Calculated properties

According to r2SCAN, LuSbO4 (Cmmm) has a formation energy of -2.60 eV/atom.